With r2SCAN+rVV10, we obtain for Gd-substituted polar orthorhombic HfO$_2$ with Gd on 12.5% of cation sites and 3.12% of the O sites vacant to compensate it ((001) film, -2% epitaxial strain, one Hf$_{28}$Gd$_4$O$_{62}$ SQS supercell) a Bader charge of Gd (average) of 2.20 e, a Bader charge of Hf (average) of 2.72 e and a Bader charge of O (average) of -1.37 e.

With r2SCAN+rVV10, we obtain for monoclinic (P21/c) Hf0.5Zr0.5O2 with Gd on 6.25% of the cation sites and compensating vacancies on 1.56% of the O sites (clamped to the polar phase's (001) plane at -1% biaxial strain, in its own lowest orientation, one quasi-random Hf15Zr15Gd2O63 cell) a Bader charge of Gd (average) of 2.19 e, a Bader charge of Hf (average) of 2.71 e, a Bader charge of Zr (average) of 2.67 e and a Bader charge of O (average) of -1.35 e.